First-principles data

We ran DFT (LDA) on rock-salt TaC (Fm-3m) and found that its density of states N(E) averaged over approximately EF ± 0.2 eV is 0.311 states/eV per atom and its average electron speed at the Fermi level is 9.654 10⁵ m/s.

We ran r²SCAN+SOC on the (0001) surface of Nb3S4 (P6_3/m, No. 176) (5.0 Å film) and found that its density of states N(E) averaged over approximately EF ± 0.2 eV is 0.385 states/eV per atom.

We ran DFT-r2SCAN on the (110) surface of TiNbGe4 (F222, No. 22) (4.3 Å film) and found that its density of states N(E) averaged over approximately EF ± 0.2 eV is 0.553 states/eV per atom.

When the (001) surface of TiTa2N3 (I4/mmm, No. 139) (6.5 Å film) is calculated with DFT-r2SCAN, the density of states N(E) averaged over approximately EF ± 0.2 eV is 0.600 states/eV per atom.